DFT results

* wurtzite GaN [P6₃mc], V_N-Sc_Ga associate, charge -1, spin 1, about Cs symmetry, nucleus: Ga with 3 N at 1.99 to 2.01 Å, 2.89 Å from the atom with the most spin, mean of 2 alike: HSE06 (remark: the ground state is unsure; the isotropic part lacks core polarization) isotropic hyperfine parameter a(⁶⁹Ga) 717 MHz, dipolar hyperfine coupling T(⁶⁹Ga) (A∥ = A_iso + 2T) 23.7 MHz